Calculations on the O self-interstitial in monoclinic zirconia (charge -1, spin 1/2, about C1 symmetry, nucleus: Zr with 8 O at 2.06 to 2.37 Å, 2.36 Å from the atom with the most spin) with HSE06 hybrid DFT (remark: this charge is never the stable one; the isotropic part lacks core polarization) yield a ⁹¹Zr dipolar hyperfine term T (A∥ = a$_{iso}$ + 2T) of -0.44 MHz.